DFT results

At the r²SCAN level, AlTaGe (F222) (remark: metallic, and in good metals electrons carry most of the heat) shows a ratio of bulk to shear moduli (K/G) of 1.71, a longitudinal wave velocity of 5.40 km/s, a shear-wave speed cs of 3.10 km/s, a mean sound speed of 3.44 km/s, a Debye temperature (ΘD) of 406 K and a minimum lattice thermal conductivity of 1.0 W m⁻¹ K⁻¹.
At the r²SCAN level, Zr5As3S (P63/mcm) shows a dNN(Zr–S) of 2.57 angstrom and a dNN(Zr–As) of 2.78 angstrom.
According to r²SCAN, Pd2Rh2La3Ge4 (Immm) has an interband part of Im ε(ω) at a photon energy of 3 eV of 12 and an interband part of Im ε(ω) at a photon energy of 5 eV of 8.0.
At the r²SCAN level, Co3Ni2Pd (C2/m) shows a μ_Pd of 0.28 μB.